First-principles data

transition-state theory on rev-vdW-DF2//r2SCAN+rVV10 run on methylated amorphous SiO2 as a model for SiOCH, with 2.8 Si–CH3 nm⁻² and 1.4 OH nm⁻², (cyclopentadienyl)tris(dimethylamido)hafnium adsorbed, A = 1.45 nm² per cell (remark: not checked against measurements; one patch of a glass that a learned potential made; the slab may have a lower form) finished: Arrhenius parameter E_a of molecular desorption at 250 °C = 0.83 eV, log10 of the rate coefficient for molecular desorption in s⁻¹ at 150 °C = 9.8, log10 of the rate coefficient for molecular desorption in s⁻¹ at 250 °C = 11.7, log10 of the rate coefficient for molecular desorption in s⁻¹ at 350 °C = 12.9
r2SCAN+rVV10 run on wurtzite Al0.67Sc0.33N containing 16.7 at.% indium relative to total cations, fully relaxed Al24Sc16In8N48 supercell, one special quasi-random structure finished: mean BEC of Al perpendicular to c = 2.66 e, mean Born effective charge of aluminum parallel to the c axis = 2.71 e, mean BEC of Sc perpendicular to c = 3.00 e, mean Born effective charge of scandium parallel to the c axis = 3.29 e, mean BEC of In perpendicular to c = 2.73 e, mean Born effective charge of indium parallel to the c axis = 3.01 e
DFT-HSE06 run on orthorhombic GeSe, Sb dopant on a Se site (Sb_Se) finished: r_min(Sb–Ge), charge state q = 0 = 2.68 Å, antimony displacement from the lattice site in the 0 charge state = 0.12 Å, r_min(Sb–Ge), charge state q = -1 = 2.66 Å, antimony displacement from the lattice site in the -1 charge state = 0.20 Å
PBEsol on rescaled r2SCAN geometries run on Nb (Im-3m), freestanding [100]-oriented nanowire, 1.32 nm in diameter,, 25 atoms per unit cell (remark: functionals differ widely on its moments) finished: highest atom-resolved magnetic moment = 0.00 μB
PBEsol on rescaled r2SCAN geometries run on Ru2Si (Pnma), freestanding [100]-oriented nanowire, 0.43 nm in diameter,, Ru4Si2 per period, 6 atoms in total (remark: not checked against measurements) finished: energy ΔE above the bulk crystalline phase (T = 0 K) = 2.217 eV per atom, excess energy per unit nominal surface area at 0 K = 2.99 J m⁻²
PBE0-D3(BJ)//ωB97X-D3(BJ) run on the gas-phase ion-pair formation e⁻ + OCH3 → CH3⁺ + O⁻ + e⁻, parent molecule: methoxy radical (remark: not checked against measurements) finished: E_th (thermochemical, 0 K) = 12.55 eV
r2SCAN+rVV10 run on Hf0.5Zr0.5O2 in the monoclinic P21/c structure, cation sublattice 12.5% occupied by V and 3.12% vacant to compensate the dopant charge, fully relaxed Zr14Hf13V4O64 supercell, one special quasi-random structure finished: mean Born charge of vanadium = 5.11 e, mean Born charge of hafnium = 5.25 e, mean Born charge of zirconium = 5.38 e, mean Born charge of oxygen = -2.56 e
DFT-HSE06 run on zinc-blende GaAs (F-43m), Ni on Ga's site (remark: this method missed its lab check) finished: most positive stable charge state = 0.00 e
r2SCAN+rVV10 run on dimethylaluminium chloride adsorbed on adsorbate-free AlN(10-10), coverage 1.08 per nm², reacted: split into AlCH3Cl (on Al and N) and CH3 (on Al), 1 Al-C bond opened (remark: not checked against measurements; counts from the monomer, though the vapour can be largely dimers; other products may be lower) finished: reactive adsorption energy E_ads vs. gas-phase adsorbate (more negative = stronger binding) = -3.80 eV
DD-PBE0 on r2SCAN+rVV10 geometries run on rutile-phase TiO2 containing 1 Y and 1 Ta in place of Ti atoms per 16 formula units, lowest-energy configuration in the search, zero-stress geometry, symmetry Cm (remark: not checked against measurements; the rutile cell can't hold a distortion that may lower it) finished: calculated VBM–CBM gap = 3.1 eV
DFT-r2SCAN run on β-MoB (Cmcm) (remark: not checked against measurements) finished: open-sheet share of the Fermi surface area = 94 %, fraction of the total Fermi surface area in closed electron pockets = 6 %
CCSD(T)//ωB97X-D3(BJ) run on the gas-phase abstraction TaI5 + SiCl3 → TaI4 + SiCl3I (remark: the same calculation in ωB97M-V missed its lab check on transition metals' reaction enthalpies; strong spin-orbit coupling is left out) finished: heat of reaction ΔH at 298 K = -120.5 kJ/mol
r2SCAN+rVV10 run on polar o-ZrO2 with 6.25% of the cations replaced by Ca and 3.12% of the O sites left vacant as compensation, at zero stress, single quasirandom Zr30Ca2O62 supercell without domain walls, tensor axes: 1 long axis, 3 along P (P = 0 in fluorite) (remark: the polar phase is strongly distorted) finished: e33 (clamped-ion) = 0.43 C/m², ion-relaxation contribution to e33 = -0.11 C/m², clamped-ion component C33 of the elastic tensor = 440 GPa
scalar-relativistic LDA run on single gas-phase pair of neutral Be and Zr atoms, unrestricted formalism, lowest electronic state obtained (remark: unlike r2SCAN's) finished: net number of unpaired electrons at 0.1 Å = 2, net number of unpaired electrons at 0.2 Å = 2, net number of unpaired electrons at 0.4 Å = 0.00, net number of unpaired electrons at 1.8 Å = 2
RPBE + defect scattering theory run on TaSi2 (P6222), interstitial O (remark: not checked against measurements) finished: isotropic average of the dilute-limit defect resistivity per at.% = 39.3 μΩ cm per at.%
ωB97M-V/SMD//B3LYP-D4 run on intermediate in the aqueous cleavage of the Si-N bond of Si(OH)3-NHSiH3 (a cluster model of silicon nitride) by HF with acetic acid, 3 further explicit waters, etchant at 1 mol/L, its parts already together, associative path; at this point: adduct finished: WBI of the Si–N bond to the leaving group = 0.42, IAO partial charge of the central Si = 1.89 e, IAO partial charge of the leaving nitrogen atom = -0.95 e, Wiberg bond order (WBO) of the new silicon–fluorine bond = 0.50
PBE0-D3(BJ)//ωB97X-D3(BJ) run on electron-attachment-induced fragmentation of vapor-phase SbO2Cl into SbO2⁻ and neutral Cl (remark: not checked against measurements) finished: E_th (thermochemical, 0 K) = -0.87 eV
ωB97X-D3(BJ) run on gaseous MgCpBr⁻, doublet, anion of: bromo(cyclopentadienyl)magnesium finished: zero point energy (ZPE) = 2.284 eV
DFT-r2SCAN run on amorphous InGaZnO4 of low density (5.53 g/cm³), O atom (bonded to 1 In and 2 Ga; 3.58 Å from the defect) at interstitial H (charge +1; as a hydroxyl; nearest metals Zn at 2.4 Å, Ga at 2.5 Å, Ga at 2.5 Å, In at 2.6 Å and In at 3.0 Å) (remark: such values missed their lab check; a learned potential made the glass) finished: oxygen-17 quadrupolar coupling C_Q = 5.73 MHz, EFG asymmetry parameter η = 0.64
LDA on r2SCAN+rVV10 geometries run on shorted FeCAP made of (001)-oriented Pca21 Hf0.5Zr0.5O2 and W(110) electrodes, down-polarized monodomain film of 8 cation planes, chemically ordered, abrupt contacts, mismatch taken up by straining the bcc W, cubic fluorite as the zero of P, top contact with a complete Al layer replacing the outermost cations and 1/2 O missing per cation replaced (remark: not checked against measurements) finished: top-interface n-type SBH change from its stoichiometric value = 0.70 eV
ωB97M-V//PBE0-D3(BJ) run on gas-phase reaction dmbd → CH3C(CH2)C(CH2)CH2 + H, dmbd: 2,3-dimethylbutadiene (remark: not checked against measurements) finished: ΔH_rxn at 298 K = 377.9 kJ/mol
LAK on r2SCAN geometries run on amorphous In-Ga-Zn-O (In:Ga:Zn = 1:3:6), Ga atom (neighbours O at 1.83, 1.83, 1.86 and 1.89 Å; nearest metal Zn at 2.74 Å; 4.77 Å from the defect) at an O vacancy (charge +1; the missing O was bonded to 2 Ga and 1 Zn; nearest metals Ga at 1.7 Å, Zn at 2.6 Å, Zn at 3.1 Å, Ga at 3.2 Å and Zn at 3.5 Å) (remark: a learned potential made the glass; this form is never the stable one in HSE06) finished: spin-up minus spin-down s-electron count in the atomic PAW sphere = 0.004 electrons, α minus β p-electron population in the atom's PAW sphere = 0.003 electrons, net spin of d character in the atom's projector augmented-wave sphere = 0.001 electrons
optB88-vdW//r2SCAN+rVV10 run on clean W(110), reaction [C5H14NSi]* + AlEt3 → Et* + [C5H14NSi]AlEt2* (AlEt3 = triethylaluminium) at a full inhibitor layer of (dimethylamino)trimethylsilane (bound by SiMe3(NMe2) → SiC5H14N* + ½ H2; 2.0 per nm²), A = 1.48 nm² per cell (remark: not checked against measurements) finished: energy of the transition state with respect to the separated reactants = 1.22 eV, activation barrier from the adsorbed state = 1.98 eV, reaction energy to the adsorbed products, relative to the separated reactants = 0.19 eV
ωB97M-V//r2SCAN+rVV10 run on β-ZrF4(100) plus one ZrF4 formula unit, reaction Zr* + 4 F* + 4 Al(CH3)3(g) → Zr(CH3)4(g) + 4 AlF(CH3)2(g) at the added Zr atom (originally bonded to 6 F), surface area of 1.54 nm² per cell (remark: r2SCAN+rVV10 missed its lab check on which materials etch) finished: overall reaction energy per atom removed = 3.42 eV
r2SCAN+rVV10 run on wurtzite AlN co-doped with Zn (16.7% of cation sites) and Hf (16.7% of cation sites), (0001) film, +2% biaxial strain, one Al32Zn8Hf8N48 SQS (remark: this method missed its lab check) finished: high-frequency relative permittivity ε_∞ perpendicular to c = 5.09, optical dielectric constant along the c-axis = 5.32
HSE06 on r2SCAN geometries run on amorphous In-Ga-Zn-O (In:Ga:Zn = 2:1:1), In atom (bonded to 5 O and 1 H; to 6 O without the defect; 2.11 Å from the defect) at an O vacancy holding one H (charge +1; as H on metal; the missing O was bonded to 2 In, 1 Ga and 1 Zn; nearest metals In at 2.1 Å, Zn at 2.2 Å, In at 2.2 Å, Ga at 2.5 Å and Zn at 3.0 Å) (remark: such values missed their lab check, which had only other elements; a learned potential made the glass) finished: ¹¹⁵In quadrupolar coupling constant C_Q = 290 MHz
LAK + Boltzmann transport with a constant relaxation time run on RhSi (P21/c), r2SCAN structure, axes a < b < c (remark: the same calculation in r2SCAN missed its lab check on Hall coefficients for a constant mean free path) finished: directional mean of the ordinary Hall coefficient for ω_cτ ≪ 1 at 295 K (R_H < 0 for electrons) = 22.5 ×10⁻¹⁰ m³/C
DFT-r2SCAN run on a-Ga-Zn-O (cation ratio Ga:Zn = 5:1), Ga atom (bonded to 5 O; 2.08 Å from the defect) at an O vacancy holding one H (charge -1; as H on metal; the missing O was bonded to 2 Ga and 2 Zn; nearest metals Ga at 1.4 Å, Ga at 1.7 Å, Ga at 2.1 Å, Ga at 3.0 Å and Ga at 3.6 Å) (remark: not checked against measurements; a learned potential made the glass; metals trap two of the electrons, and in HSE06 such forms are almost never as stable as charge +1; without the cell's charged background, about 0.2 eV higher per unit of positive charge; with the core hole its sign may differ) finished: initial-state Ga 1s core-level shift (CLS) from the mean Ga binding energy in the defect-free film = -0.17 eV, initial-state Ga 1s core-level shift (CLS) from the same atom's binding energy in the pristine structure = -0.27 eV
DFT-r2SCAN run on wurtzite Ga0.75Sc0.25N containing 8.33 at.% lanthanum relative to total cations, fully relaxed Ga32Sc12La4N48 supercell, one special quasi-random structure (remark: the same calculation in HSE06 missed its lab check) finished: calculated VBM–CBM gap (counting any defect levels) = 2.2 eV
B2GP-PLYP-D3(BJ)//ωB97X-D3(BJ) run on electron-attachment-induced fragmentation of vapor-phase PbCl2 into PbCl⁻ and neutral Cl (remark: not checked against measurements) finished: E_th (thermochemical, 0 K) = 2.19 eV
r2SCAN with HSE06 band edges run on zinc-blende Ge0.5Si0.5 (F-43m), Rh dopant on a Ge site (Rh_Ge), dopant-favourable growth limit, (Δμ_Rh, Δμ_Ge) = (-1.72, 0) eV with respect to the elements (remark: not converged with the cell's size; not checked against measurements) finished: formation energy at the VBM for charge state -1 = 2.90 eV
transition-state theory on r2SCAN+rVV10 run on amorphous Ta2O5 film surface with an areal OH density of 4.7/nm², reaction Ru(tmm)(CO)3 → Ru(tmm)(CO)2* + CO (Ru(tmm)(CO)3 = tricarbonyl(trimethylenemethane)ruthenium) at a full inhibitor layer of (dimethylamino)trimethylsilane (bound by SiMe3(NMe2) + H* → SiC3H9* + C2H7N; 3.9 per nm²), less one molecule per cell,, 1.27 nm² supercell, gas pressure 10 Pa (remark: not checked against measurements; one patch of a glass that a learned potential made; the slab has a lower form; with estimated vibrations) finished: lg(r_net / s⁻¹) per site, competing pathways excluded, T = 150 °C = -20.7, lg(r_net / s⁻¹) per site, competing pathways excluded, T = 250 °C = -16.9, lg(r_net / s⁻¹) per site, competing pathways excluded, T = 350 °C = -14.3